DFT results

rev-vdW-DF2 predicts that W2MoTe6 [P-6m2] has an electron band mass of 0.50 m0. GGA-PBEsol gives IrCo3Ag [No. 160] a net magnetic moment μ of 1.0 μB/atom. GGA-PBEsol gives Ba3GeAlSn2 [No. 44] (under uniaxial strain of -3% in the [100] direction) a density of states N(E) averaged over approximately E_F ± 0.2 eV of 0.528 states/eV per atom, a strain energy of 6.167 meV atom⁻¹ and a stress along the uniaxial loading direction (positive for tension) of -1.933 GPa. GGA-PBEsol gives Ag3CrH6 [C2/m] an average volume per atom of 9 Å³/atom. SOGGA11 predicts that Sr2CuPd3P4 [P-4m2] (on the lattice of Sr2CuNi3P4) has a density of states N(E) averaged over approximately E_F ± 0.2 eV of 0.323 states/eV per atom. SevenNet-l3i5 (machine-learned potential) predicts that LaCoAl4 [No. 63] has a bulk modulus of 88 GPa. GGA-PBEsol predicts that Cs3Cu2Cl3IBr [No. 119] has a harmonic mean of the directional hole effective masses of 0.753 m0. GGA-PBEsol predicts that Pt3NiGe4 [Pm] has an average volume per atom of 15 Å³/atom.